| formula | symmetry | case | functional | result |
|---|---|---|---|---|
| Ru2ZrHfN4 | P2/m | - | r²SCAN | average distance d_avg from Ru to the 6 nearest atoms 2.181 Å |
| RuIrO4 | P21 | SL with (m, n) = (2, 2) | r²SCAN | average distance d_avg from Ru to the 6 nearest atoms 1.987 Å; average distance d_avg from Ir to the 6 nearest atoms 2.002 Å |